DFT results

1. monoclinic Ba5CaSi12 [C2/m], far pair: r²SCAN (remark: doubtful: the result may have an error that comes from the set-up or the analysis) binding energy Eb of the defect pair (negative for attraction) -0.054 eV
2. triclinic Mn6Al11Tl [P-1], far pair: PET-OMat-S (machine-learned potential) (remark: not the ground state) binding energy Eb of the defect pair (negative for attraction) -0.091 eV